Calculated properties

| Compound | Symmetry | Case | Method | Remark | Result |
|---|---|---|---|---|---|
| CaO5Ti2 | Pbam | electron carriers | HSE06 with spin–orbit coupling | - | Seebeck coefficient at 600 K (doping 1e+18 per cm³) -744 μV/K; Seebeck coefficient at 600 K (doping 1e+19 per cm³) -546 μV/K; Seebeck coefficient at 600 K (doping 1e+20 per cm³) -348 μV/K; Seebeck coefficient at 600 K (doping 1e+21 per cm³) -156 μV/K |
| Bi2OSr4 | P21/m | electron carriers | r²SCAN with spin–orbit coupling | The undoped crystal's own electrons and holes change the coefficient by 10 μV/K or more up to 10¹⁸ per cm³ at 600 K and up to 10¹⁹ at 900 K, and the second set's often at heavier doping and lower temperature too. Those values hang on the gap, and on giving electrons and holes the same relaxation time. r2SCAN usually makes a gap too narrow. HSE06 gives these bands a gap of 0.14 eV | Seebeck coefficient at 600 K (doping 1e+18 per cm³) -170 μV/K; Seebeck coefficient at 600 K (doping 1e+19 per cm³) -144 μV/K; Seebeck coefficient at 600 K (doping 1e+20 per cm³) -73 μV/K |
| strontiofluorite (F2Sr) | - | free holes | r²SCAN with spin–orbit coupling | - | Seebeck coefficient at 600 K (doping 1e+18 per cm³) 938 μV/K; Seebeck coefficient at 600 K (doping 1e+19 per cm³) 739 μV/K; Seebeck coefficient at 600 K (doping 1e+20 per cm³) 541 μV/K; Seebeck coefficient at 600 K (doping 1e+21 per cm³) 344 μV/K |
| As2Ba2Zn | Ibam | electron carriers | HSE06 with spin–orbit coupling | - | Seebeck coefficient at 600 K (doping 1e+18 per cm³) -548 μV/K; Seebeck coefficient at 600 K (doping 1e+19 per cm³) -354 μV/K; Seebeck coefficient at 600 K (doping 1e+20 per cm³) -190 μV/K; Seebeck coefficient at 600 K (doping 1e+21 per cm³) -98 μV/K |
| Ag2ZnSiO4 | Pc | holes | HSE06 with spin–orbit coupling | - | Seebeck coefficient at 600 K (doping 1e+18 per cm³) 823 μV/K; Seebeck coefficient at 600 K (doping 1e+19 per cm³) 624 μV/K; Seebeck coefficient at 600 K (doping 1e+20 per cm³) 426 μV/K; Seebeck coefficient at 600 K (doping 1e+21 per cm³) 229 μV/K |
| Ag2GeO6Te | R3 | free holes | r²SCAN with spin–orbit coupling | The undoped crystal's own electrons and holes change the coefficient by 10 μV/K or more up to 10¹⁸ per cm³ at 600 K and up to 10¹⁹ at 900 K, and the second set's often at heavier doping and lower temperature too. Those values, of which some even have their sign reversed, hang on the gap, and on giving electrons and holes the same relaxation time. r2SCAN usually makes a gap too narrow. HSE06 gives these bands a gap of 1.97 eV | Seebeck coefficient at 600 K (doping 1e+18 per cm³) 764 μV/K; Seebeck coefficient at 600 K (doping 1e+19 per cm³) 612 μV/K; Seebeck coefficient at 600 K (doping 1e+20 per cm³) 414 μV/K; Seebeck coefficient at 600 K (doping 1e+21 per cm³) 216 μV/K |
| ordered Mg0.5Cd0.5Se | Cm | electron carriers | HSE06 with spin–orbit coupling | - | Seebeck coefficient at 600 K (doping 1e+18 per cm³) -358 μV/K; Seebeck coefficient at 600 K (doping 1e+19 per cm³) -174 μV/K; Seebeck coefficient at 600 K (doping 1e+20 per cm³) -53 μV/K |
| Ca[B(OH)4]2·2H2O | P2/c | holes | HSE06 with spin–orbit coupling | - | Seebeck coefficient at 600 K (doping 1e+18 per cm³) 783 μV/K; Seebeck coefficient at 600 K (doping 1e+19 per cm³) 585 μV/K; Seebeck coefficient at 600 K (doping 1e+20 per cm³) 388 μV/K; Seebeck coefficient at 600 K (doping 1e+21 per cm³) 197 μV/K |
| Ba5P4 | Cmce | electron carriers | r²SCAN with spin–orbit coupling | The undoped crystal's own electrons and holes change the coefficient by 10 μV/K or more up to 10¹⁸ per cm³ at 900 K, and the second set's often at heavier doping and lower temperature too. Those values hang on the gap, and on giving electrons and holes the same relaxation time. r2SCAN usually makes a gap too narrow. HSE06 gives these bands a gap of 1.52 eV | Seebeck coefficient at 600 K (doping 1e+18 per cm³) -776 μV/K; Seebeck coefficient at 600 K (doping 1e+19 per cm³) -578 μV/K; Seebeck coefficient at 600 K (doping 1e+20 per cm³) -379 μV/K; Seebeck coefficient at 600 K (doping 1e+21 per cm³) -178 μV/K |
| BaTaSe3 | P63/mmc | electrons | r²SCAN with spin–orbit coupling | The undoped crystal's own electrons and holes change the coefficient by 10 μV/K or more up to 10²¹ per cm³ at 300 K, up to 10²¹ at 600 K and up to 10²¹ at 900 K, and the second set's often at heavier doping and lower temperature too. Those values, of which some even have their sign reversed, hang on the overlap, and on giving electrons and holes the same relaxation time. r2SCAN can close a real gap | Seebeck coefficient at 600 K (doping 1e+18 per cm³) 4 μV/K; Seebeck coefficient at 600 K (doping 1e+19 per cm³) 5 μV/K; Seebeck coefficient at 600 K (doping 1e+20 per cm³) 6 μV/K; Seebeck coefficient at 600 K (doping 1e+21 per cm³) 12 μV/K |
| BeO2Zn | I-42d | electron carriers | HSE06 with spin–orbit coupling | - | Seebeck coefficient at 600 K (doping 1e+18 per cm³) -463 μV/K; Seebeck coefficient at 600 K (doping 1e+19 per cm³) -268 μV/K; Seebeck coefficient at 600 K (doping 1e+20 per cm³) -103 μV/K |
| glaserite-type K3O8V2Y | - | electron carriers | HSE06 with spin–orbit coupling | - | Seebeck coefficient at 600 K (doping 1e+18 per cm³) -709 μV/K; Seebeck coefficient at 600 K (doping 1e+19 per cm³) -511 μV/K; Seebeck coefficient at 600 K (doping 1e+20 per cm³) -316 μV/K; Seebeck coefficient at 600 K (doping 1e+21 per cm³) -140 μV/K |